Computed values

- RbC8 [Fddd]: PBE longitudinal sound speed 8.59 km s⁻¹, v_T 5.20 km s⁻¹, Debye temperature θ_D 299 K [experiment: Debye temperature 361.9 K (calorimetric, low-temperature calorimetry)]
- MnBr2 [P-3m1]: r2SCAN0 (remark: in its own antiferromagnetic order) magnetic moment per atom 0.0 μ_B/atom